Ba2MnZn2Sb2O2 (I4/mmm) by PBEsol → transverse speed of sound in a polycrystal 2.212 km/s, elastic Debye temperature 267.9 K
Y$_{2}$Sc$_{2}$Se$_{3}$S (Pm) by r2SCAN → energy of formation -2.01 eV per atom
La2GaCu3O6 (C2/m) by HSE06 (remark: doubtful: the cell and its end members may not have kept one structure) → energy of mixing from LaCuO2 and GaCuO2 in the R-3m structure 99.82 meV/atom
Sc-Ni-Al-In compound Sc$_{2}$Ni$_{8}$AlIn (Immm) by optB86b-vdW → density of states within about 0.4 eV of the Fermi level 0.754 states/eV per atom
Sb$_{2}$Al$_{3}$P$_{5}$ (I$\bar{4}$m2), 3 GPa by LDA → volume 21.8 Å³ per atom
gallium aluminum phosphide (GaAlP$_{2}$) (R$\bar{3}$m), under biaxial strain of +1% in the (0001) plane by LDA → energy relative to the unstrained cell 2.264 meV/atom, mean in-plane stress, positive in tension 1.807 GPa
indium aluminum nitride (InAl$_{5}$N$_{6}$) (P3m1) by PET-OMat-S (machine-learned potential) → energy of formation -1.15 eV per atom
SiTe$_{2}$ (Fd$\bar{3}$m) by r2SCAN (remark: doubtful) → density of states within about 0.4 eV of the Fermi level 0.513 states/eV per atom
ZnTiN2 (I-42d), +1.5% biaxial strain in the (001) plane by PET-OMat-S (machine-learned potential) → energy relative to the unstrained cell 2.659 meV/atom, mean in-plane stress, positive in tension 2.288 GPa
V-W-Os compound V$_{4}$WOs (Cmmm) by PBEsol (remark: without LO-TO splitting) → top optical phonon 345 cm⁻¹
Pd-Cu-Al compound Pd$_{2}$CuAl (P4/mmm) by r2SCAN+rVV10 → resistivity times mean free path, ρλ (in the basal plane) 21.86 10⁻¹⁶ Ω m², resistivity times mean free path, ρλ (along c) 12.38 10⁻¹⁶ Ω m²
strontium calcium manganese germanide (SrCaMn$_{4}$Ge$_{4}$) (Cmmm) by HSE06 → theoretical band gap 0.00 eV
BaZnOSe (P3m1) by HISS+SOC → bulk modulus 59 GPa
TeP$_{2}$O$_{6}$F$_{2}$ (P$\bar{3}$) by SCAN+rVV10 → volume 13.8 Å³ per atom
Ga$_{4}$PAsSb$_{2}$ (Pmm2) by r2SCAN → volume 25.0 Å³ per atom
Sr-Nb-Cu compound SrNb$_{2}$Cu$_{2}$ (I4/mmm) by HSE06 → density of states within about 0.2 eV of the Fermi level 0.843 states/eV per atom
MoPt3Al2 (P4/mmm) by SevenNet-l3i5 (machine-learned potential) → elastic constant C44 54.93 GPa, Poisson's ratio (Hill average) 0.388, longitudinal speed of sound in a polycrystal 4.171 km/s, transverse speed of sound in a polycrystal 1.784 km/s, elastic Debye temperature 243.9 K
Ta-V compound Ta$_{3}$V (P2/m) by revTPSS → density of states within about 0.2 eV of the Fermi level 1.498 states/eV per atom, mean Fermi velocity 3.611 10⁵ m/s
Mg$_{2}$Al$_{2}$S$_{3}$Te$_{2}$ (P$\bar{3}$m1), under biaxial strain of -1.6% in the (0001) plane by r2SCAN → theoretical band gap 2.52 eV
Zn$_{4}$S$_{3}$Te (R3m), uniaxial strain ∥ [0001]: -4.5% by HSE06 → lattice constant a 4.010 Å, lattice constant c 37.17 Å, density 4.670 g/cm³, mean distance to the nearest neighbour 2.347 Å, shortest distance from S to its first shell of neighbours 2.293 Å, longest distance from S to its first shell of neighbours 2.396 Å
sodium silver arsenide (Na$_{3}$Ag$_{3}$As$_{2}$) (R$\bar{3}$m) by MS1 → hole mass (harmonic mean over directions) 0.243 m_e
CoHgC$_{4}$N$_{4}$Se$_{3}$S (P1) by r2SCANh → net moment 0.21 μB per atom
SiC (P3m1), +3% uniaxial strain along [11-20], other dimensions held by non-SCC DFTB (tight binding) → lowest optical phonon at the zone centre (negative if imaginary) 161.3 cm⁻¹
Si$_{3}$C (P6$_{3}$mc) by rev-vdW-DF2 → density of states within about 0.2 eV of the Fermi level 0.132 states/eV per atom
Ta-Nb-Pt compound Ta$_{3}$Nb$_{3}$Pt$_{2}$ (R32) by PBEsol → lowest optical phonon at the zone centre (negative if imaginary) 71.08 cm⁻¹
Au2ZnGeS4 (I-4) by mBJ → theoretical band gap 0.85 eV
Sc-Ti-Zr-Cu compound ScTiZr$_{6}$Cu$_{4}$ (I4mm), under biaxial strain of +1.2% in the (001) plane by LDA → theoretical band gap 0.00 eV
TiRhAl5 (P4/mmm) by SCAN → energy of formation -0.65 eV per atom
scandium gallium oxide (Sc$_{6}$Ga$_{2}$O) (Fm$\bar{3}$m) by LDA (remark: doubtful: the average over energy may be far from the value at the Fermi level itself, and can even change the other way) → density of states within about 0.2 eV of the Fermi level 0.937 states/eV per atom
lutetium nickel silicide (LuNi$_{2}$Si$_{2}$) (I4/mmm), uniaxial strain ∥ [100]: +1% by PBEsol → density of states within about 0.2 eV of the Fermi level 0.594 states/eV per atom, energy relative to the unstrained cell 0.775 meV/atom, uniaxial stress, positive in tension 1.889 GPa
GeSi5C2 (Amm2), at 4.5 GPa by r2SCAN → volume 14.6 Å³ per atom
CdZn$_{4}$SSe$_{4}$ (I$\bar{4}$m2) by PBEsol → volume 22.7 Å³ per atom